Simulation summary

* the gas-phase reaction Ta(N(CH3)2)5 → Ta(CH3NCH2)(N(CH3)2)3 + HN(CH3)2: rev-vdW-DF2//PBE0-D3(BJ) (remark: not checked against measurements) heat of reaction, ΔH, at 298 K 97.2 kJ/mol
* gas-phase reaction InMe2(tBu) → InHMe2 + Me2C=CH2: ωB97M-V//PBE0-D3(BJ) in PySCF (remark: not checked against measurements) ΔrH(298 K) 68.0 kJ/mol
* gas-phase silylation reaction TiCl$_4$ + SiH$_4$ → Ti(SiH$_3$)Cl$_3$ + HCl: ωB97M-V//ωB97X-D3(BJ) (remark: not checked against measurements) reaction enthalpy ΔH$_r$ (298 K) 146.4 kJ/mol, ΔG$_r$ at 1 bar and 100 °C 138.2 kJ/mol, ΔG$_r$ at 1 bar and 200 °C 136.3 kJ/mol, ΔG$_r$ at 1 bar and 300 °C 134.4 kJ/mol, ΔG$_r$ at 1 bar and 400 °C 132.4 kJ/mol
* gas-phase reaction CH3CH2OH + SiCl(OSiH3)3 → HCl + Si(OSiH3)3(OCH2CH3), second reactant: a molecular model of a chloride; surface modeled: silica: PW6B95-D3(BJ)//ωB97X-D3(BJ) (remark: not checked against measurements) reaction enthalpy ΔH$_r$ (298 K) -19.6 kJ/mol
* gas-phase reaction HCHO → CO + H2: r2SCAN-D4//PBE0-D3(BJ) (remark: not checked against measurements) heat of reaction, ΔH, at 298 K 21.4 kJ/mol
* gas-phase reaction Al(dmap)I2 → AlI2 + dmap, dmap: 1-dimethylamino-2-propoxide: ωB97M-V//PBE0-D3(BJ) (remark: not checked against measurements) heat of reaction, ΔH, at 298 K 586.8 kJ/mol
* gas-phase reaction Al(CH3CH(CH2)CH3)2(N(CH3)2) → Al(CH3CH(CH2)CH3)(CH3CHCH2)(N(CH3)2) + CH3: CCSD(T)//PBE0-D3(BJ) (remark: not checked against measurements) heat of reaction, ΔH, at 298 K 337.1 kJ/mol
* gas-phase reaction In(OiPr)3 + NH3 → In(NH2)(OiPr)2 + iPrOH: PBE0-D3(BJ) (remark: not checked against measurements) ΔrH(298 K) 23.6 kJ/mol, reaction entropy at 298 K and 1 bar 55 J/(mol K)